Calculated properties

compound, space group, method, remark, result, observed
trigonal AuBiCuIn, #156, PET-OMat-S (machine-learned potential), -, elastic constant C44 24.78 GPa; ν_H 0.381; polycrystalline longitudinal elastic wave velocity v_l 2.957 km s⁻¹; shear sound speed (polycrystalline) 1.298 km s⁻¹; Debye characteristic temperature from elastic data 154.3 K, -
cubic In₂LiPd, #225, PBE, -, elastic constant C44 47.47 GPa; ν_H 0.328, -
cubic In₃NaP₄Sr, #215, PBEsol, -, elastic constant C44 8.99 GPa; ν_H 0.390; polycrystalline longitudinal elastic wave velocity v_l 4.044 km s⁻¹; shear sound speed (polycrystalline) 1.716 km s⁻¹; Debye characteristic temperature from elastic data 191.9 K, -
hexagonal AsBr₂KSn₂, #187, rev-vdW-DF2, doubtful, elastic constant C44 18.60 GPa; ν_H 0.315; polycrystalline longitudinal elastic wave velocity v_l 3.232 km s⁻¹; shear sound speed (polycrystalline) 1.679 km s⁻¹; Debye characteristic temperature from elastic data 178.2 K, -
Na3As-type sodium antimonide, -, PET-OMAD-S (machine-learned potential), -, elastic constant C44 8.94 GPa; ν_H 0.231; polycrystalline longitudinal elastic wave velocity v_l 3.651 km s⁻¹; shear sound speed (polycrystalline) 2.159 km s⁻¹; Debye characteristic temperature from elastic data 232.0 K, -
tetragonal CrHfN₂, #123, SevenNet-l3i5 (machine-learned potential), -, elastic constant C44 46.69 GPa; ν_H 0.360; polycrystalline longitudinal elastic wave velocity v_l 5.784 km s⁻¹; shear sound speed (polycrystalline) 2.702 km s⁻¹; Debye characteristic temperature from elastic data 412.5 K, -
rhombohedral Cd₂CuMgO₄, #160, CHGNet 0.3.0 (machine-learned potential), -, elastic constant C44 13.00 GPa; ν_H 0.405; polycrystalline longitudinal elastic wave velocity v_l 4.681 km s⁻¹; shear sound speed (polycrystalline) 1.872 km s⁻¹; Debye characteristic temperature from elastic data 258.7 K, -
TlSe-type InTe₂Tl, -, PET-MAD-S 1.6 (machine-learned potential), -, elastic constant C44 9.95 GPa; ν_H 0.272; polycrystalline longitudinal elastic wave velocity v_l 2.265 km s⁻¹; shear sound speed (polycrystalline) 1.268 km s⁻¹; Debye characteristic temperature from elastic data 129.6 K, Debye temperature = 148 K (TlSe type)
trigonal Al₂InP₃, #156, PET-OMAD-S (machine-learned potential), -, "elastic constant C44 31.29 GPa; ν_H 0.294; theoretical Vickers hardness (H_v, empirical model) 5.478 GPa; polycrystalline longitudinal elastic wave velocity v_l 6.148 km s⁻¹; shear sound speed (polycrystalline) 3.321 km s⁻¹; Debye characteristic temperature from elastic data 393.7 K", -
SnSi3Se8, P-4, PET-MAD-S 1.6 (machine-learned potential), -, elastic constant C44 24.09 GPa, -
cubic Fe₃Sb, #221, PBE, -, elastic constant C44 77.46 GPa; ν_H 0.308; polycrystalline longitudinal elastic wave velocity v_l 4.729 km s⁻¹; shear sound speed (polycrystalline) 2.491 km s⁻¹; Debye characteristic temperature from elastic data 342.8 K, -
trigonal CTiW, #156, PET-OMAD-S (machine-learned potential), -, elastic constant C44 81.08 GPa; ν_H 0.306; polycrystalline longitudinal elastic wave velocity v_l 5.782 km s⁻¹; shear sound speed (polycrystalline) 3.059 km s⁻¹; Debye characteristic temperature from elastic data 441.2 K, -
trigonal MoN₃Ti₂, #164, SevenNet-0 (machine-learned potential), -, elastic constant C44 125.8 GPa; ν_H 0.359; polycrystalline longitudinal elastic wave velocity v_l 7.900 km s⁻¹; shear sound speed (polycrystalline) 3.709 km s⁻¹; Debye characteristic temperature from elastic data 581.2 K, -
rhombohedral ScAlO₃ (scandium aluminate), #155, MACE-MPA-0 (machine-learned potential), -, elastic constant C44 100.2 GPa; ν_H 0.290; polycrystalline longitudinal elastic wave velocity v_l 9.086 km s⁻¹; shear sound speed (polycrystalline) 4.940 km s⁻¹; Debye characteristic temperature from elastic data 754.0 K, "ScAlO3 (Pnma): transverse speed of sound = 4.86 km/s (polycrystal, bulk density 4.15 g/cm3); ScAlO3 (perovskite, Pnma): longitudinal speed of sound = 10.08 km/s (isotropic aggregate value)"
rhombohedral Hg₂S₆TeZn₅, #160, Stillinger-Weber (force field), -, elastic constant C44 24.76 GPa; ν_H 0.349; polycrystalline longitudinal elastic wave velocity v_l 5.024 km s⁻¹; shear sound speed (polycrystalline) 2.418 km s⁻¹; Debye characteristic temperature from elastic data 286.3 K, -
CsCl-type HgLi, -, PBE+D3(BJ), -, elastic constant C44 34.33 GPa; ν_H 0.264; polycrystalline longitudinal elastic wave velocity v_l 2.723 km s⁻¹; shear sound speed (polycrystalline) 1.541 km s⁻¹; Debye characteristic temperature from elastic data 197.9 K, -